## ordered CdS₀.₄Se₀.₂Te₀.₄ (space group Cm), neutral antisite Se on the S sublattice (SeS) (site 1 of 2), 30-site supercell, all Δμ = 0 relative to the elemental phases
PET-MAD-S 1.6+D3(BJ) (machine-learned potential) results
defect formation enthalpy ΔH_f: 0.19 eV

## MnK₂GeF₆ (space group R-3)
MACE-MPA-0 (machine-learned potential) results
volume: 16.6 Å³/atom

## SrTaNO2 (space group P4mm), neutral Ta vacancy, 30-atom cell
HSE06 hybrid DFT results
remark: doubtful
total spin magnetic moment of the cell: 1 μB

## NiMn₃ (space group P6₃/mmc), (0001) surface plane, d_slab = 7.8 Å
mBEEF results
E_vac − E_F: 5.28 eV

## BiSnTi₄N₂ (space group P-6m2), neutral vacant Bi site (VBi), 32-atom supercell
r2SCAN+rVV10 results
N(E) within ~0.4 eV of E_F: 0.608 states/eV per atom

## Cu₃Ti₄O₁₂ (space group Im-3), substitutional W on the Ti site (WTi), 1-in-8 replacement
HSE06 hybrid DFT results
N(E) within ~0.4 eV of E_F: 0.299 states/eV per atom

## Mo₂VCsO₈, (10-10) slab, around 15 angstroms thick, outermost molybdenum swapped out for tungsten
HISS results
electron affinity χ: 3.67 eV

## Zr₄ScN₄ (space group I4/m)
HSE06 hybrid DFT results
N(E) within ~0.2 eV of E_F: 0.303 states/eV per atom

## ZrAg₃NaSe₃S (space group R3m)
HSE06 hybrid DFT results
bulk modulus B_0: 29 GPa

## La4Rh (space group I41/amd), Sr substituting for La, 1 in 24
HSE06 hybrid DFT results
N(E) within ~0.4 eV of E_F: 0.924 states/eV per atom

## MgCuP₂O₇ (space group C2/c)
MACE-MPA-0 (machine-learned potential) results
highest zone-center phonon frequency of the computed cell: 1082 1/cm

## Zr₂HfSe₂Te₄ (space group P1), substitutional Sb on the Te site (SbTe) (site 1 of 4), 1-in-16 replacement
PET-MAD-S 1.6 (machine-learned potential) results
remark: doubtful: it includes the strain energy of another functional's geometry
ΔE_sub: 1.60 eV

## InCu₃Se₄ (space group I-42m), (100) surface plane, d_slab = 14.0 Å
HSE06 hybrid DFT results
calculated band gap: 0.00 eV

## BaPdAg2 (space group R-3m), (11-20) surface, 6.9 Å film
PET-MAD-S 1.6 (machine-learned potential) results
surface energy γ: 0.86 J/m2

## AlGa₄Ir (space group I4/mcm)
DFT (PBEsol) results
bulk modulus B_0: 110 GPa

## ordered ZrS₁.₂₅Se₀.₂₅Te₀.₅ (space group Pm), free-standing 2D crystal, layer count 1
rVV10 results
formation energy per atom: -1.34 eV atom⁻¹

## α-vanadium(V) oxide, (100) surface plane, d_slab = 7.1 Å
SG4 results
electron affinity χ: 5.51 eV
experiment: V2O5 (Pmmn): electron affinity 6.46 eV

## Au₄Ca₂SO₇ (space group C2), well-separated dopants
DFT (PBEsol) results
pair interaction energy E_int (negative values indicate attraction): 0.049 eV

## beta-Cu₄Ti, (001) surface plane, d_slab = 6.4 Å
r2SCAN+rVV10 results
calculated band gap: 0.00 eV

## vanadium monoxide (space group P4/nmm), (001) surface plane, d_slab = 4.5 Å
HSE06 hybrid DFT results
remark: doubtful: it includes the strain energy of another functional's geometry
surface energy γ: -0.74 J/m2

## SrCu2As2, (100) film, about 11 Å thick (on the ordered crystal's own axes), with Ni for the outermost Cu
DFT (PBEsol) results
mean nearest-neighbour distance: 2.540 angstrom
out-of-plane distance between the outermost atoms: 8.892 angstrom
distance from a substituent to the closest unsubstituted atom of the slab: 2.295 angstrom

## AlSc₄YN₆ (space group P2/m), neutral vacant N site (VN) (site 4 of 4), 24-site supercell, all Δμ = 0 relative to the elemental phases
HSE06 hybrid DFT results
remark: doubtful: it includes the strain energy of another functional's geometry
defect formation enthalpy ΔH_f: 4.07 eV

## CoFeMnV (space group F-43m), neutral vacant Fe site (Va(Fe)), 32-atom supercell
DFT (PBEsol) results
remark: doubtful
N(E) within ~0.4 eV of E_F: 0.828 states/eV per atom
degree of spin polarisation around E_F: -9.43 %
total spin magnetic moment of the cell: 34.72 μB
maximum atom-resolved spin moment: 2.130 μB

## CuIrS2 (space group P21/m), (110) surface, 12.2 Å film
HSE12 results
electron affinity χ: 4.04 eV

## BiScSr₂O₆ (space group P2₁/c)
HSE06 hybrid DFT results
calculated band gap: 3.87 eV

## L12-ordered Pt₃Cr, substitutional Ru on the Cr site (RuCr), 1-in-8 replacement
r2SCAN meta-GGA results
unit-cell parameter a: 3.901 angstrom
average bond length at the dopant site (12 nearest neighbors): 2.761 angstrom
per-atom volume change ΔV/V_0: 0.564 %

## ordered Sn₀.₃₇₅Ge₀.₆₂₅ (space group P-4m2)
r2SCAN meta-GGA results
N(E) within ~0.4 eV of E_F: 0.057 states/eV per atom

## MoTi₄C₅ (space group R-3m), substitutional Hf on the Ti site (HfTi) (site 1 of 2), 1-in-16 replacement
HSE06 hybrid DFT results
remark: doubtful: it includes the strain energy of another functional's geometry
ΔE_sub: 0.46 eV

## Pb2Sn2S3Te (space group P-1), neutral Sn vacancy, 32-atom cell, from the pure elements
BEEF-vdW results
remark: doubtful: it includes the strain energy of another functional's geometry
defect formation enthalpy ΔH_f: 1.18 eV

## VCo (space group Pm-3m), (110) surface plane, d_slab = 12.1 Å
N12 results
net magnetic moment μ: 0.64 Bohr magnetons per atom

## Rb2CdO2 (space group Pbcn), (001) surface, 9.4 Å film
HSE06 hybrid DFT results
calculated E_g^dir: 2.380 eV

## CrPd5P (space group P4/mmm), neutral P-on-Cr antisite, 28-atom cell
DFT (PBEsol) results
N(E) within ~0.4 eV of E_F: 0.614 states/eV per atom
degree of spin polarisation around E_F: 61.10 %
total spin magnetic moment of the cell: 10.99 μB
maximum atom-resolved spin moment: 3.230 μB